Compound  Symmetry  System  Functional  V/N [Å3/atom]
HfLaNO<sub>2</sub>  Imma  under an applied pressure of 2.5 GPa  r2SCAN  13.6
LiEuBi  P63/mmc  -  PET-OMat-S (machine-learned potential)  28.1
Al<sub>5</sub>AsIn<sub>2</sub>P<sub>6</sub>  R3m  +0.75% isotropic strain within the (11-20) plane  r2SCAN  22.5
La<sub>4</sub>Ni<sub>3</sub>Ru  Pmm2  -  PBEsol  21.7
In2CuSn  Fm-3m  at 4 GPa  r2SCAN  21.4
Fe<sub>3</sub>Si<sub>2</sub>  R-3m  -0.75% isotropic strain within the (0001) plane  OFR2  12.1
GeMn<sub>3</sub>Sn<sub>2</sub>  P6/mmm  without spin polarization  PBEsol  16.2
CuPt-ordered InP<sub>0.5</sub>As<sub>0.5</sub>  R3m  -  PET-MAD-S 1.6 (machine-learned potential)  27.0